Calculated properties

Compound; Case; Functional; Remark; Result
amorphous HfO2 on an amorphous Al2O3 substrate; "O atom (bonded to 1 Al at 1.82 Å and 2 Hf at 2.07 to 2.17 Å; 1.6 Å from the defect's centre; 1.3 Å into the amorphous HfO2 from the interface) at an O vacancy (charge +1; spin moment 1 μB; 1.7 Å into the amorphous HfO2 from the interface) in a stack"; PBEsol ΔSCF on HSE06 geometries; "atoms' shifts narrowly missed their lab check; one small model of the interface; the mean of any spin-split line; includes a wider rearrangement of the stack; the carrier is trapped on other atoms nearby"; core-level O 1s binding-energy shift (relative to the same atom without the defect) -0.20 eV
uncovered (111) face of rhodium; "O atom (in C8H10O2Ru; bonded to C; one of 2 alike) of the adsorbed product of the step Ru(dmbd)(CO)3 → Ru(dmbd)(CO)2* + CO* (dmbd = 2,3-dimethylbutadiene), coverage 1.01 per nm²"; r2SCAN ΔSCF on r2SCAN+rVV10 geometries; "not checked against measurements; the product may have lower forms"; "core-level O 1s binding-energy shift (relative to O bonded to C in gaseous Ru(dmbd)(CO)3, after adding the adsorbate-free surface's work function) -3.09 eV; initial-state part of the O 1s shift (relative to O bonded to C in gaseous Ru(dmbd)(CO)3, after adding the adsorbate-free surface's work function) -0.52 eV; final-state (screening) part of the O 1s shift (relative to O bonded to C in gaseous Ru(dmbd)(CO)3, after adding the adsorbate-free surface's work function) -2.57 eV"